Computed values

Task: estimate the GGA-PBEsol result for Ba<sub>3</sub>MnSb<sub>2</sub>O<sub>6</sub>(10-10) (space group P-3m1) (slab thickness = 10.0 Å).
Answer: conduction band minimum below the vacuum level 2.50 eV

Q: What does r²SCAN give for Ca<sub>5</sub>Ag<sub>4</sub>Zn(1 0 1) (space group P4/mmm) (slab thickness = 10.7 Å)?
A: The mean nearest-neighbor separation is 3.116 Å, the film thickness (nucleus to nucleus) is 10.21 Å and the shortest interatomic distance d<sub>min</sub> is 3.013 Å.

Task: estimate the rSCAN result for the (10-11) surface of SrMg2As2 (space group P-3m1) (16.9 Å film).
Answer: conduction band minimum below the vacuum level 2.27 eV

Task: estimate the HSE result for Zn substituting for Pt in Pt2Al3 (space group P-3m1) (1 in 18).
Answer: D(E) averaged from about 0.4 eV below to about 0.4 eV above E<sub>F</sub> 0.145 states/eV per atom

Task: estimate the EV93 result for Ba<sub>3</sub>Pt<sub>7</sub>B<sub>2</sub> (space group C2/m).
Answer: D(E) averaged from about 0.4 eV below to about 0.4 eV above E<sub>F</sub> 0.281 states/eV per atom

Q: What does r²SCAN give for the Sn<sub>Ga</sub> defect (10-fold site) in La<sub>3</sub>Ga<sub>3</sub>Al<sub>8</sub> (space group Immm) (1/9 substitution) (remark: doubtful: it includes the strain energy of another functional's geometry)?
A: The energy of substitution is 0.46 eV.

Q: What does optPBE-vdW give for Ti6V6CrCu2 (space group Fmmm)?
A: The D(E) averaged from about 0.4 eV below to about 0.4 eV above E<sub>F</sub> is 1.342 states/eV per atom.

Q: What does GGA-PBEsol give for the (010) surface of Fe2Pt2Pd5 (space group C2/m) (3.8 Å film)?
A: The magnetization M is 0.99 μB/atom.